First-principles data

missing O atom near the interface of amorphous HfO₂ with amorphous InGaZnO₄ (at a depth of 6.5 Å in amorphous InGaZnO₄ from interface 2, with 1 Ga, 1 In and 1 Zn nearest neighbors) was studied in r2SCAN meta-GGA (remark: one site in one model; shallow levels aren't counted; a nearby site is lower; a lower state of another sort isn't counted; a lower structure may be missing), where its thermodynamically stable charge state with EF at the valence band maximum of amorphous InGaZnO₄ equals 2 e and its thermodynamically stable charge state for EF at the a-InGaZnO₄ CBM equals 0.00 e.

A freestanding 0.8-nm-diameter nanowire oriented along the [110] direction of RhAl (rhodium aluminide) (Pm3̄m) (Al₈Rh₈ per period, 16 atoms in total) was studied in RPBE on rescaled r2SCAN geometries (remark: not checked against measurements), where its E − E_bulk per atom at 0 K equals 0.908 eV atom⁻¹ and its effective surface energy γ_eff at 0 K (excess energy per nominal area) equals 2.14 J m-2.

A surface W atom (bonded to 10 W, and to O and C of the adsorbate; level with the adsorbate-free surface's top heavy atom; one of 3 alike) beside intact adsorbed Mo(CO)6 on bare W(110) surface (surface coverage 0.88 nm⁻²) was studied in PBEsol ΔSCF on r2SCAN+rVV10 geometries (remark: its lab check passed, but had no case like this; at best metastable, as a reacted form is lower), where its W 4f7/2 core-electron binding energy (CEBE) from EF on a scale anchored to one measured line equals 31.35 eV and its binding energy offset of the tungsten 4f7/2 photoemission peak from the substrate's own peak equals -0.04 eV.

The reaction O-Hf(NEtMe)3* + HCOOH → O-Hf(NEtMe)2(O2CH)* + HNEtMe (co-reactant's ligand exchange; following O-H* + Hf(NEtMe)4 → O-Hf(NEtMe)3* + HNEtMe; the grafted Hf is bonded to one O and one OH of the surface) on α-cristobalite SiO2(101) with 4.9 single silanols per nm² (1.63 nm² cell) was studied in r2SCAN+rVV10 (remark: the saddle may be that of another motion), where its R(H-N) in the transition-state geometry, new bond equals 1.59 angstrom, its R(Hf-O) in the transition-state geometry, new bond equals 3.39 angstrom, its TS bond length of the O–H bond that is cleaved equals 1.05 angstrom, its TS bond length of the Hf–N bond that is cleaved equals 2.13 angstrom and its lower bound on the TS imaginary frequency equals 40 cm⁻¹.

Within HSE06 + Boltzmann transport with a constant mean free path, SrZn₂Ge₂ (I4/mmm) (r²SCAN geometry) (remark: the same calculation in r2SCAN missed its lab check) is found to have an effective carrier density derived from the magnitude of the averaged Hall coefficient at 295 K of 1.91 ×10²² cm⁻³ and a μH(295 K) per nm of mean free path of 0.994 cm² V⁻¹ s⁻¹.

lone bismuth adatom on suspended monolayer 1H-MoS₂ with a molybdenum monovacancy was studied in r2SCAN+rVV10 (remark: not checked against measurements; assumes that the spin changes freely; leaving the opening costs more), where its through-plane migration barrier across the sheet from the deepest site equals 1.86 eV.

Within HSE06 on r2SCAN geometries, an O atom (bonded to 1 In and 3 Zn; 3.26 Å from the defect) at interstitial H (charge +1; as a hydroxyl; nearest metals Ga at 2.4 Å, Zn at 2.5 Å, Zn at 2.7 Å, Zn at 2.8 Å and Ga at 3.0 Å) in InGaZnO₄ in the amorphous state (remark: such values missed their lab check; a learned potential made the glass) is found to have an oxygen-17 quadrupolar coupling C_Q of 1.81 MHz.

Within RPBE//rev-vdW-DF2, the reaction H2* → 2 H* on Al-terminated θ-CuAl2(001) (remark: not checked against measurements) is found to have a reaction energy with each species adsorbed separately of -0.07 eV.

Within ωB97M-V/SMD//B3LYP-D4 with no outer waters, the aqueous equilibrium [YF(H2O)7]²⁺ + F⁻ ⇌ [YF2(H2O)6]⁺ + H2O (remark: this method missed its lab check; the method's mean absolute error on like measurements is 8.1 log units) is found to have a common logarithm of the equilibrium binding constant at 25 °C of 15.5 and a standard free energy of reaction (ΔG°_r, 25 °C) of -88.3 kJ mol⁻¹.

Mo on C's site in C (Fd-3m) (charge +1, 1 unpaired electron, no free-carrier scattering) was studied in HSE06 (partly with r2SCAN force constants) + T-matrix and Boltzmann transport (remark: the same calculation in r2SCAN missed its lab check on dopants that give free carriers; leaves out scattering by the defect's spin or reorientation; rough, as its electronic state depends on the k-points), where its lattice contribution to the thermal conductivity at 300 K with 1 × 10¹⁷ defects per cm³ equals 2530 W/m-K, its κph (T = 300 K, n_def = 1 × 10¹⁸ cm⁻³) equals 2210 W/m-K, its κ_lat(300 K) at a defect concentration of 1×10¹⁹ cm⁻³ equals 1290 W/m-K and its phononic thermal conductivity at 300 K with 1 × 10²⁰ defects per cubic centimeter equals 339 W/m-K.

An O atom (bonded to 3 In; 2.91 Å from the defect) at an O vacancy holding one H (charge -1; as H on metal; the missing O was bonded to 3 In and 1 Ga; nearest metals Ga at 1.6 Å, In at 2.2 Å, In at 2.4 Å, In at 2.5 Å and Ga at 3.4 Å) in amorphous 2:1:2 indium-gallium-zinc oxide was studied in HSE06 on r2SCAN geometries (remark: such values missed their lab check; a learned potential made the glass; the structure isn't a minimum in HSE06; it may ionize in a larger cell; metals trap two of the electrons, and in HSE06 such forms are almost never as stable as charge +1), where its oxygen-17 quadrupolar coupling C_Q equals 6.32 MHz.

Within DFT-LDA, wurtzite AlN with O on 6.25% of the anion sites and compensating vacancies on 2.08% of the cation sites ((0001) film at 0% biaxial strain, Al47N45O3 cell) (remark: not checked against measurements) is found to have an open-circuit longitudinal sound velocity along the c axis of 10.74 km/s.

Within optB88-vdW//rev-vdW-DF2, CH3C(CH2)CH2 adsorbed on Al-terminated Al3Ta(110) (remark: the same calculation in rev-vdW-DF2 missed its lab check) is found to have a formation energy relative to CH₄(g) and H₂(g) of 2.53 eV.

Li adatom on suspended single-layer 1H-MoS₂ with a single Re_Mo substitution was studied in HSE06+rVV10 on r2SCAN+rVV10 geometries (remark: not checked against measurements), where its penetration barrier through the sheet from the landing site equals 3.00 eV.

Within r2SCAN meta-GGA, a regular Ga atom (as a self-trapping site) near the interface of amorphous SiO2 on amorphous InGaZnO4 (model 2) (4.2 Å into the amorphous InGaZnO4 from interface 1, at a site bonded to 4 O, Fermi level at the VBM of amorphous InGaZnO4) (remark: one site in one model; not checked against measurements) is found to have an E_f(q = 0) relative to the neutral as-built site of 0.00 eV.

Within optB88-vdW//r2SCAN+rVV10, the reaction C4H7O2* + H* → nPrCOOH at a full inhibitor layer of butanoic acid (bound by nPrCOOH + OH* → C4H7O2* + H2O; 4.5 per nm²) on amorphous Al₂O₃ film surface with an areal OH density of 7.2/nm² (A = 1.11 nm² per cell) (remark: r2SCAN+rVV10 missed its lab check on layers' densities and losses; one patch of a glass that a learned potential made; the slab has a lower form) is found to have an activation energy barrier of 1.26 eV and a reaction energy ΔE, products in the adsorbed state of 0.99 eV.

Within r2SCAN+rVV10//rev-vdW-DF2, the conversion of adsorbed TiNI₂ and adsorbed hydrogen into adsorbed TiNI and adsorbed HI on N/Ti-terminated TiN(100) (remark: this method puts whole depositions too far uphill) is found to have a reaction energy with each species adsorbed separately of 2.47 eV.

I (Immm) (r2SCAN structure, axes a < b < c) was studied in PBEsol + Boltzmann transport with a constant mean free path (remark: not checked against measurements; without dispersion, so weakly bound layers or chains may lie too far apart; the lattice has imaginary phonons at 295 K in one or more functionals), where its orbital MR (B ⊥ I, Bλ = 100 T nm, three-axis average) equals 0.28 %, its orbital MR (B ⊥ I, Bλ = 1000 T nm, three-axis average) equals 12 %, its longitudinal orbital MR (three-axis average, field × mean free path = 100 T nm) equals 0.33 % and its longitudinal orbital MR (three-axis average, field × mean free path = 1000 T nm) equals 8.5 %.

Within HSE06 on r2SCAN geometries (VASP), Ge on In's site at the intrinsic stacking fault on (111) in InSb (F-43m) (charge +1, relative to its site in the bulk on the polar fault's lower-energy side) (remark: not checked against measurements; uncertain by about 0.005 eV from the potential step across the fault) is found to have a site energy at 0.5 Å from the fault center toward the cation face (hexagonal stacking) of 0.011 eV, a relative defect energy ΔE at a hexagonal (h) site 3.3 Å from the fault mid-plane towards the anion-polar face of 0.024 eV and a site energy at 4.3 Å from the fault center toward the cation face (cubic stacking) of 0.005 eV.

Within DLPNO-CCSD(T)/CBS//B3LYP-D4 plus ωB97M-V/SMD solvation, the reaction of Si(OH)₃(SiH₂CH₃) with H₂O in water to give SiH₃(CH₃) and Si(OH)₄ (1 M in pure H2O, no dissociation, no explicit solvent waters) (remark: checked against only a few measurements) is found to have a Gibbs free energy of reaction at 25 °C of -129.7 kJ mol⁻¹.

Within r2SCAN+rVV10, the etch step (*N)2(*NH)SiF + H2(g) → (*N)2SiHF···*NH2 (H2 adding across the Si-N back bond (to *NH)) on NH₂/NH-terminated β-Si₃N₄(0001) (6.0 and 6.0 nm⁻², respectively) (surface area of 1.50 nm² per cell) is found to have a Bader charge of the reacting Si at the TS of 3.22 e and a Bader charge of the reacting N at the TS of -1.88 e.

ZnEt2 adsorbed on bare GaN(10-10) (coverage 0.55 per nm², reacted: split into ZnC2H5 (on N) and C2H5 (on Ga), 1 Zn-C bond opened) was studied in RPBE-D3//r2SCAN+rVV10 (remark: not checked against measurements; other products may be lower), where its ΔE_ads, reactive, from the gas phase (exothermic < 0) equals -2.55 eV.

Within r2SCAN meta-GGA, a Zn atom (bonded to 4 O; to 5 O without the defect; 3.25 Å from the defect) at interstitial H (charge -1; as H on metal; nearest metals Ga at 1.7 Å, In at 1.9 Å, Zn at 2.7 Å, In at 3.1 Å and Zn at 3.2 Å) in amorphous 1:1:2 indium-gallium-zinc oxide (remark: such values missed their lab check; a learned potential made the glass; usually not the lowest form at this charge) is found to have a ⁶⁷Zn quadrupolar coupling constant C_Q of -22.1 MHz and an EFG tensor asymmetry of 0.71.

Within LAK + Boltzmann transport, bcc Mo(100) under a thin melt-quenched TaN layer (layer of 44 atoms per nm², mean of 2 samples, 159 Å² surface cell) (remark: the same calculation in r2SCAN missed its lab check; a learned potential made the layer; the bare face reconstructs in this cell) is found to have a degree of diffuse electron scattering, 1 - p (0 when purely specular) of 0.706 and an excess resistivity × film thickness per surface, thick-film limit of 9.49 μΩ cm nm.

A Si atom (bonded to 3 H and N) of intact adsorbed SiH3(NEt2) on bare, unpassivated (110) RuAl (surface coverage 1.00 nm⁻²) was studied in r2SCAN on r2SCAN+rVV10 geometries (remark: at best metastable, as a reacted form is lower; the hole is probably overscreened in this small cell; a charge-transfer final state, so the main line may lie higher), where its final-state partial charge on Si from Bader analysis, including the charge of the core hole equals 1.99 e and its Bader electron gain ΔN of the adsorbate in response to core ionization (overestimates the transferred charge) equals 0.44.

Within RPBE on r2SCAN geometries, Vac_Al⁰ in V₂AlC (vanadium aluminum carbide) (P6₃/mmc) (remark: not checked against measurements) is found to have a formation energy with μ_Al = E_bulk(Al) of 2.66 eV.

Within HSE06 ΔSCF on r2SCAN+rVV10 geometries, a Cl atom (bonded to Ti of the surface) of the adsorbed product of the step MoO2Cl2 → MoO2Cl* + Cl* on bare (101) surface of anatase TiO₂ (surface coverage 0.86 nm⁻²) (remark: its lab check passed, but had no case like this; the product may have lower forms) is found to have a Cl 2p3/2 core-level binding energy (CLBE, from the surface's pre-adsorption vacuum level, aligned to one measured peak) of 203.21 eV.

Within r2SCAN meta-GGA, chlorine displaced off-center from the aluminum lattice site in Al<sub>2</sub>Ti (Cmmm, orthorhombic) (Al on Wyckoff site 2d, axes chosen so that a < b) is found to have an Ω_rel (supercell size: 216 sites) of 9.0 Å3, a distance from the point-defect atom to the closest titanium atom of 2.42 angstrom and a distance of the Cl defect atom from the centre of its site of 0.75 angstrom.

gaseous [CuF]2 was studied in PBE0-D3(BJ), where its shortest Cu-F bond length (center to ligand) equals 1.729 angstrom, its maximum Cu-F distance between the central atom and its ligands equals 1.905 angstrom, its IAO partial charge of the central Cu atom equals 0.69 e, its central-atom Cu charge from Bader charge analysis equals 0.65 e and its separation of the two central atoms equals 2.378 angstrom.

the EI fragmentation GeH₂(CF₃) + e⁻ → [CF₃]⁺ + GeH₂ + 2e⁻ (gas phase) was studied in ωB97M-V//ωB97X-D3(BJ) (remark: not checked against measurements), where its thermochemical threshold at 0 K equals 10.98 eV.

A free-standing 0.56 nm diameter [111] nanowire of Co (Fm-3m) (14 atoms per repeat, 300 K, current along the wire) was studied in r2SCAN on rescaled PBEsol geometries (remark: not checked against measurements; a lower magnetic state may have been missed), where its ballistic conductance at E − EF = -0.2 eV equals 2.45 G₀, its ballistic conductance at E − EF = -0.1 eV equals 2.67 G₀, its ballistic conductance at E − EF = +0.1 eV equals 2.42 G₀ and its ballistic conductance at E − EF = +0.2 eV equals 3.22 G₀.

a substrate-free HfO₂ film with a thickness of 6 cation layers, cut parallel to the (001) plane of the polar Pca21 crystal (polar axis along c, uptake of 2 NH₃ per face per 26 Å² cell, face polarity as cut) was studied in r2SCAN on r2SCAN+rVV10 geometries (remark: not checked against measurements; the film left that phase as it relaxed, and what it became depends on the search; sensitive to the arrangement of H), where its E_vac(P+ face) − E_vac(P− face) equals 0.01 eV.